* Ca2Ag (space group P-62m, no. 189): r²SCAN-L (remark: doubtful: it includes the strain energy of another functional's geometry) structural energy difference relative to the I4/mcm form 4.59 meV per atom
* CoSi2 (space group C2/m, no. 12): PET-OMat-S (machine-learned potential) structural energy difference relative to the I4/mcm form -11.07 meV per atom
* InAlS2 (space group I-42d, no. 122): LDA (remark: doubtful: it includes the strain energy of another functional's geometry) structural energy difference relative to the I4/mcm form 131.8 meV per atom
* Zr2Si (space group I4/mmm): SevenNet-l3i5 (machine-learned potential) structural energy difference relative to the I4/mcm form 116.4 meV per atom
* Zr2Sn (space group Pnma, no. 62): LDA (remark: doubtful: it includes the strain energy of another functional's geometry) structural energy difference relative to the I4/mcm form -54.14 meV per atom
* FeGe2 (space group P42/mnm, no. 136): WC (remark: doubtful: it includes the strain energy of another functional's geometry) structural energy difference relative to the I4/mcm form 27.57 meV per atom
* InAlTe2 (space group R-3m, no. 166): RPA@r²SCAN structural energy difference relative to the I4/mcm form 119.5 meV per atom
* CdI2-type SiS2: MACE-MPA-0+D3(BJ) (machine-learned potential) structural energy difference relative to the I4/mcm form 51.93 meV per atom
* SnSe2 (space group P63/mmc, no. 194): rSCAN (remark: doubtful: it includes the strain energy of another functional's geometry) structural energy difference relative to the I4/mcm form 62.51 meV per atom
* cubic perovskite BaZrO3, P4/mbm symmetry prior to optimization: rSCAN (remark: doubtful: it includes the strain energy of another functional's geometry) structural energy difference relative to the I4/mcm form -3.14 meV per atom
* Co2B (space group Fddd, no. 70): SevenNet-l3i5 (machine-learned potential) structural energy difference relative to the I4/mcm form 5.20 meV per atom